| formula | system | method | remark | result |
|---|---|---|---|---|
| the reaction cyclo[CCHCHCHCHCH]* → cyclo[CCCHCHCHCH]* + H* on Ir(211) | - | rev-vdW-DF2 | not checked against measurements | reaction energy (each species adsorbed separately) 0.04 eV |
| conversion of adsorbed CH3CH(CH3)O and adsorbed NH3 into adsorbed CH3CH(CH3)OH and adsorbed NH2 on N/Ti-terminated TiN(100) | - | optB88-vdW//rev-vdW-DF2 | not checked against measurements | reaction energy (each species adsorbed separately) 1.01 eV |
| bare Ru(0001) | reaction C6H15O3Si* + H2 → Si(nPr)(OMe)3 + H* at a full inhibitor layer of trimethoxy(propyl)silane (bound by Si(nPr)(OMe)3 → SiC6H15O3* + ½ H2; 1.9 per nm²), 1.57 nm² cell | rev-vdW-DF2//r2SCAN+rVV10 | r2SCAN+rVV10 missed its lab check on layers' densities and losses; the reference surface relaxed to a lower form | reaction energy (from the separated reactants to the adsorbed products) -0.66 eV; reaction energy (from the separated reactants to the separated products) 0.29 eV; desorption energy of the gaseous product 0.95 eV |
| surface reaction H2O_ads → OH_ads + H_ads on tetragonal MoSi2(110) terminated by both Mo and Si atoms | - | RPBE//rev-vdW-DF2 | not checked against measurements | reaction energy (each species adsorbed separately) -0.19 eV |
| H-terminated Si(111) with one H per top-layer Si atom | etch step (*Si)SiF3 → *SiF + SiF2(g) (SiF2 leaving), 1.15 nm² surface cell | RPBE//r2SCAN+rVV10 | not checked against measurements | reaction energy (to the adsorbed products, before desorption) 1.70 eV |
| a-Al2O3 with 7.2 OH groups per nm² after chemisorption of Ru(PhEt)(Et-chd) at a surface O-H site to form O-Ru(PhEt)(Et-chd·H)* | reaction Ru(PhEt)(Et-chd·H)* + H2 → RuH(PhEt)(Et-chd·H)* + H* (with that H on an atom that held the fragment), 1.11 nm² supercell | ωB97M-V//r2SCAN+rVV10 | not checked against measurements; a product has no bond to the surface, and might desorb; one patch of a glass that a learned potential made; other bonds change too; the reference surface relaxed to a lower form; the slab has a lower form; the surface rearranged as it relaxed | reaction energy (from the separated reactants to the adsorbed products) -1.10 eV |
| MoF* + H* → Mo* + HF* on Mo(111) | - | r2SCAN+rVV10//rev-vdW-DF2 | this method puts whole depositions too far uphill | reaction energy (each species adsorbed separately) 2.02 eV |
| bare Si(001)-(2×1) surface, biaxial strain −1.5% | reaction Ge (adatom) + Si (top layer) → Ge (top layer) + Si (adatom) (an adatom's exchange into the top layer), 2.29 nm² surface cell | HSE06-D3(BJ)//r2SCAN+rVV10 | not checked against measurements; a bare dimer is flat rather than buckled in some state | reaction energy 0.29 eV |
| α-cristobalite SiO2(101) with single silanols (one OH per surface Si) at 4.9 per nm² | reaction O-Hf(C5H5)(NMe2)2* + O3 → O-Hf(C5H5)(NMe2)(NMeCH2-OOOH)* (oxidant's insertion; following O-H* + HfCp(NMe2)3 → O-Hf(C5H5)(NMe2)2* + HNMe2; the grafted Hf is bonded to one O of the surface), 1.63 nm² surface cell | HSE06-D3(BJ)//r2SCAN+rVV10 | not checked against measurements | reaction energy (from the separated reactants to the product) -2.71 eV |
| W (110), bare | reaction C2H5O* + H2O → EtOH + OH* at a full inhibitor layer of ethanol (bound by EtOH → C2H5O* + ½ H2; 6.7 per nm²), 1.48 nm² supercell | RPBE//r2SCAN+rVV10 | r2SCAN+rVV10 missed its lab check on layers' densities and losses; the gaseous product is hardly bound there | reaction energy (from the separated reactants to the adsorbed products) 0.21 eV |
| otherwise H-covered 4H-SiC(000-1) | reaction SiHCl(g) → SiHCl* (addition to dangling bonds; the Si atom bridges the two sites) at two neighbouring top atoms (bare C and bare C), 0.98 nm² cell | r2SCAN+rVV10 | not checked against measurements | reaction energy (from the separated reactants to the product) -4.81 eV |
| Al(CH3)ClF(ads) → Al(CH3)F(ads) + Cl(ads) on IrAl(110) with mixed Al/Ir termination | - | optB88-vdW//rev-vdW-DF2 | this method puts whole depositions too far uphill | reaction energy (each species adsorbed separately) 0.12 eV |
| elementary step SiH2Cl* + * → SiHCl* + H* on TaSi2(10-12) with Si termination | - | optB88-vdW//rev-vdW-DF2 | not checked against measurements | reaction energy (each species adsorbed separately) -0.26 eV |
| decomposition of SiH3Cl* to SiH2Cl* + H* over silicon-terminated C54 TiSi2(111) with additional preadsorbed silicon (8.8 atoms/nm²) | surface cell area 1.36 nm² | RPBE//rev-vdW-DF2 | not checked against measurements | reaction energy (each species adsorbed separately) -0.49 eV |
| reaction AlH(CH3)2Br* + TiBr3* → Al(CH3)2Br* + TiHBr3* on the Al-terminated Al3Ti(110) surface | - | r2SCAN+rVV10//rev-vdW-DF2 | this method puts whole depositions too far uphill; may include the slab's own magnetism; the program warned about an electronic state; an adsorbate has partly split | reaction energy (each species adsorbed separately) -0.04 eV |
| bond scission of adsorbed CH3C(O)CH2O that gives CH2C(O)CH2O* and H* on copper (111) | - | r2SCAN+rVV10//rev-vdW-DF2 | not checked against measurements | reaction energy (each species adsorbed separately) 0.22 eV |
| reaction Ru(dmbd)(CO)* → Ru(dmbd)* + CO* on Ru/Si-terminated CsCl-type RuSi(110) | dmbd: 2,3-dimethylbutadiene | optB88-vdW//rev-vdW-DF2 | this method puts whole depositions too far uphill | reaction energy (each species adsorbed separately) 0.11 eV |
| breakup of surface-bound CH2C(O)CHCC into an adsorbed CH2CCHCC fragment and one oxygen adatom on the scandium/silicon-terminated (010) face of ScSi (c the shortest axis, b the longest) | - | r2SCAN+rVV10//rev-vdW-DF2 | not checked against measurements; the program warned about an electronic state | reaction energy (each species adsorbed separately) 0.09 eV |
| reaction 2 NH2* → NH3* + NH* on N-terminated ε-TaN(10-11) | - | rev-vdW-DF2 | not checked against measurements | reaction energy (each species adsorbed separately) 0.59 eV |
| reaction Al(N(CH3)2)Br2* → AlBr2* + N(CH3)2* on Al/Sc-terminated Al3Sc(111) | - | r2SCAN+rVV10//rev-vdW-DF2 | this method puts whole depositions too far uphill | reaction energy (each species adsorbed separately) 0.34 eV |
| a-Si3N4 with 4.3 NH2/nm² and 4.3 NH/nm² | reaction N-H* + Ru(EtCp)2 → N-Ru(EtCp)* + EtCpH (Ru(EtCp)2 = bis(ethylcyclopentadienyl)ruthenium) at a full inhibitor layer of butylamine (bound by BuNH2 → C4H11N*; 1.7 per nm²), 1.16 nm² supercell | HSE06-D3(BJ)//r2SCAN+rVV10 | not checked against measurements; its edge-sharing tetrahedra may be unusually reactive; one patch of a glass that a learned potential made; the slab has a lower form | reaction energy (from the separated reactants to the adsorbed products) 1.11 eV; reaction energy (from the separated reactants to the separated products) 1.91 eV |
| the reaction AlCpCl* → Al(Cp)* + Cl* on Al-terminated γ-TiAl(110) | - | RPBE//rev-vdW-DF2 | this method puts whole depositions too far uphill | reaction energy (each species adsorbed separately) 0.09 eV |